{"formula": "α-quartz SiO2(0001) with Si–O–Si bridges closing the surface and no hydroxyls", "case": "C atom (in C9H24HfN3; bonded to 2 H, N and C; one of 3 alike) of the adsorbed product of the step Hf(NEtMe)4 → Hf(NEtMe)3* + NEtMe*, adsorption density 0.70 nm⁻²", "xc": "PBEsol ΔSCF on r2SCAN+rVV10 geometries", "remark": "not checked against measurements; the product may have lower forms", "core-level C 1s binding-energy shift (relative to C bonded to 2 H, N and C in gaseous Hf(NEtMe)4) [eV]": 0.09}
{"formula": "bare cubic TaN(100), distorted", "case": "C atom (bonded to 3 H and C; one of 4 alike) of intact adsorbed Si(OEt)4, coverage 0.65 per nm²", "xc": "r2SCAN ΔSCF on r2SCAN+rVV10 geometries", "remark": "not checked against measurements; the thin slab distorts; the surface is metastable, as it has a lower form; the slab is probably too thin, so it may be 0.4 eV off; the hole is probably overscreened in this small cell", "core-level C 1s binding-energy shift (relative to C bonded to 3 H and C in gaseous Si(OEt)4, after adding the adsorbate-free surface's work function) [eV]": -1.11, "final-state (screening) part of the C 1s shift (relative to C bonded to 3 H and C in gaseous Si(OEt)4, after adding the adsorbate-free surface's work function) [eV]": -2.00}
{"formula": "Si0.5Ge0.5(100)-(2×1), with one Cl on each dimer atom", "case": "C atom (bonded to H, N and C; one of 2 alike) of intact adsorbed pyridine, coverage 0.82 per nm²", "xc": "HSE06 ΔSCF on r2SCAN+rVV10 geometries", "remark": "not checked against measurements; one random arrangement of the alloy; a bond of the surface opens; less sure, as electrons probably drifted into a level that the hole pulls down", "core-level C 1s binding-energy shift (relative to C bonded to H, N and C in gaseous pyridine) [eV]": 0.61}
{"formula": "baddeleyite-type hafnia", "case": "complex of a carbon-for-oxygen substitution and an yttrium-for-hafnium substitution, charge +3, on the O site with 3 Hf at 2.04 to 2.14 Å, atom: C with 2 O at 1.29 to 1.30 Å, 1 Hf at 2.27 Å and 1 Y at 2.70 Å, part of the defect", "xc": "r2SCAN ΔSCF", "remark": "such values missed their lab check; less sure, as charge may have moved towards the hole", "core-level C 1s binding-energy shift (relative to interstitial C at charge +4) [eV]": -3.32, "final-state (screening) part of the C 1s shift (relative to interstitial C at charge +4) [eV]": -0.56}
{"formula": "clean C54-TiSi2(001)", "case": "C atom (in C6MoO5; bonded to O and Mo; C-O 1.15 Å, C-Mo 2.05 Å; one of 4 alike) of reacted Mo(CO)6 (split into C6MoO5 (on Si and Ti) and O (on Si and Ti)), adsorption density 0.64 nm⁻²", "xc": "PBEsol ΔSCF on r2SCAN+rVV10 geometries", "remark": "not checked against measurements; the thin slab distorts; the surface is metastable, as it has a lower form; other products may be lower", "core-level C 1s binding-energy shift (relative to C bonded to O and Mo in gaseous hexacarbonylmolybdenum, after adding the adsorbate-free surface's work function) [eV]": -3.43}
{"formula": "gaseous tert-butylamine (tBuNH2)", "case": "C atom (bonded to N and 3 C), isolated, in vacuum", "xc": "all-electron r2SCAN ΔSCF on r2SCAN+rVV10 geometries", "core-level C 1s binding-energy shift (relative to C bonded to 4 H in gaseous CH4) [eV]": 0.61}
{"formula": "clean Cu(111)", "case": "C atom (bonded to 2 H, N and C; one of 2 alike) of intact adsorbed trimethyl(pyrrolidino)silane, adsorption density 0.67 nm⁻²", "xc": "PBEsol ΔSCF on r2SCAN+rVV10 geometries", "remark": "not checked against measurements", "core-level C 1s binding-energy shift (relative to C bonded to 2 H, N and C in gaseous SiMe3(NC4H8), after adding the adsorbate-free surface's work function) [eV]": -0.78}
{"formula": "NiSi(010) (clean surface, Pnma indexing, b = shortest axis)", "case": "C atom (bonded to 3 H and N; C-N 1.45 Å; one of 8 alike) of intact adsorbed Ta(NMe2)5, adsorption density 0.44 nm⁻²", "xc": "PBEsol ΔSCF on r2SCAN+rVV10 geometries", "remark": "not checked against measurements; the thin slab distorts; the surface is metastable, as it has a lower form; at best metastable, as a reacted form is lower; the hole is probably overscreened in this small cell; a charge-transfer final state, so the main line may lie higher", "core-level C 1s binding-energy shift (relative to C bonded to 3 H and N in gaseous Ta(NMe2)5, after adding the adsorbate-free surface's work function) [eV]": 0.87}
{"formula": "clean a-Al2O3 slab", "case": "C atom (in CH3; bonded to 3 H, and to Al of the surface) of reacted SiMe3(NMe2) (split into C4H12NSi (on Al and O) and CH3 (on Al)), adsorption density 0.90 nm⁻²", "xc": "PBEsol ΔSCF on r2SCAN+rVV10 geometries", "remark": "not checked against measurements; one small patch, and a learned potential made the glass; other products may be lower", "core-level C 1s binding-energy shift (relative to C bonded to 3 H and Si in gaseous SiMe3(NMe2)) [eV]": -0.67}
{"formula": "4H-SiC", "sg": "P63mc", "case": "Pt on Si's site, 4H polytype, charge +2, on the Si site with 4 C at 1.89 to 1.90 Å, atom: C with 3 Si at 1.91 to 1.92 Å and 1 Pt at 2.00 Å, 2.0 Å from the defect", "xc": "PBEsol ΔSCF on r2SCAN geometries", "remark": "such values missed their lab check; less sure, as charge may have moved towards the hole", "core-level C 1s binding-energy shift (relative to the same site in the perfect crystal) [eV]": 1.62, "core-level C 1s binding-energy shift (relative to the mean over C's sites in the perfect crystal) [eV]": 1.64}
{"formula": "TiO2(001) (anatase, hydroxylated, terminal OH at 4.7 nm⁻²)", "case": "C atom (bonded to 3 H and C) of intact adsorbed BuPO3H2, adsorption density 0.78 nm⁻²", "xc": "HSE06 ΔSCF on r2SCAN+rVV10 geometries", "remark": "not checked against measurements; the real surface's full reconstruction is left out", "core-level C 1s binding-energy shift (relative to C bonded to 3 H and C in gaseous BuPO3H2) [eV]": -0.29}
{"formula": "clean Cu2O(111) surface", "case": "C atom (bonded to O and 2 C) of intact adsorbed hexafluoroacetylacetone (enol), adsorption density 0.81 nm⁻²", "xc": "HSE06 ΔSCF on r2SCAN+rVV10 geometries", "remark": "not checked against measurements; another termination may be more stable; the surface is metastable, as it has a lower form; includes a rearrangement of the slab; at best metastable, as a reacted form is lower; less sure, as electrons probably drifted into a level that the hole pulls down", "core-level C 1s binding-energy shift (relative to C bonded to O and 2 C in gaseous Hhfac, 1.31, 1.36 and 1.52 Å from its heavy neighbours) [eV]": -2.49}
{"formula": "(0001) face of beta-Si3N4 bearing 6.0 NH2 and 6.0 NH species per square nanometre", "case": "C atom (in C12H30HfN3; bonded to 2 H, N and C; one of 6 alike) of the adsorbed product of the step N-H* + Hf(NEt2)4 → N-Hf(NEt2)3* + HNEt2, adsorption density 0.67 nm⁻²", "xc": "PBEsol ΔSCF on r2SCAN+rVV10 geometries", "remark": "not checked against measurements; the product may have lower forms", "core-level C 1s binding-energy shift (relative to C bonded to 2 H, N and C in gaseous Hf(NEt2)4, a mean over 8 such atoms) [eV]": -1.26}
{"formula": "clean Al(111)", "case": "C atom (bonded to 3 H and C; one of 4 alike) of intact adsorbed Hf(NEtMe)4, adsorption density 0.69 nm⁻²", "xc": "r2SCAN ΔSCF on r2SCAN+rVV10 geometries", "remark": "not checked against measurements; the hole is probably overscreened in this small cell; a charge-transfer final state, so the main line may lie higher", "core-level C 1s binding-energy shift (relative to C bonded to 3 H and C in gaseous Hf(NEtMe)4, after adding the adsorbate-free surface's work function) [eV]": -0.43, "final-state (screening) part of the C 1s shift (relative to C bonded to 3 H and C in gaseous Hf(NEtMe)4, after adding the adsorbate-free surface's work function) [eV]": -1.49}
{"formula": "hydroxylated wurtzite ZnO(10-10), with 3.0 terminal OH, 3.0 bridging OH and 3.0 H2O per nm²", "case": "C atom (in C9H24HfN3; bonded to 2 H, N and C; one of 3 alike) of the adsorbed product of the step O-H* + Hf(NEtMe)4 → O-Hf(NEtMe)3* + HNEtMe, coverage 0.75 per nm²", "xc": "PBEsol ΔSCF on r2SCAN+rVV10 geometries", "remark": "not checked against measurements; the product may have lower forms", "core-level C 1s binding-energy shift (relative to C bonded to 2 H, N and C in gaseous Hf(NEtMe)4) [eV]": -0.79}
{"formula": "hydroxylated rutile SnO2(110) with 4.7 terminal and 4.7 bridging OH per nm²", "case": "C atom (in CH4InO; bonded to 3 H and In) of the adsorbed product of the step O-InMe2* + H2O → O-InMe(OH)* + CH4 (earlier: InMe3 binds at O-H and loses Me as CH4), adsorption density 0.78 nm⁻²", "xc": "HSE06 ΔSCF on r2SCAN+rVV10 geometries", "remark": "not checked against measurements; the product may have lower forms", "core-level C 1s binding-energy shift (relative to C bonded to 3 H and In in gaseous InMe3) [eV]": 0.52}